Calculated properties

In-Ga-Zn oxide (amorphous, 3:2:1 metal atomic ratio), In atom (with a share of the trapped electrons; neighbours O at 2.16, 2.19, 2.26 and 2.38 Å; nearest metal In at 3.12 Å; 3.23 Å from the defect) at interstitial H (charge -1; as a hydroxyl; nearest metals Ga at 2.5 Å, In at 2.6 Å, Zn at 2.6 Å, Zn at 3.0 Å and In at 3.1 Å) by r2SCAN (remark: a learned potential made the glass; it may ionize in a larger cell; metals trap two of the electrons, and in HSE06 such forms are almost never as stable as charge +1; includes a lasting rearrangement of the glass) -> change in atomic-sphere s occupancy Δns (same atom, with the defect minus without) 0.12
a-InGaZnO4 (cooling rate 3 K/ps), Ga atom (with a share of the trapped electrons; neighbours O at 1.86, 1.87 and 1.91 Å; nearest metal In at 2.64 Å; 2.58 Å from the defect) at an O vacancy holding one H (charge -1; as H on metal; the missing O was bonded to 1 In, 1 Ga and 1 Zn; nearest metals Zn at 1.7 Å, In at 2.0 Å, Ga at 2.6 Å, Ga at 3.4 Å and Ga at 3.6 Å) by r2SCAN (remark: a learned potential made the glass; metals trap two of the electrons, and in HSE06 such forms are almost never as stable as charge +1) -> change in atomic-sphere s occupancy Δns (same atom, with the defect minus without) 0.09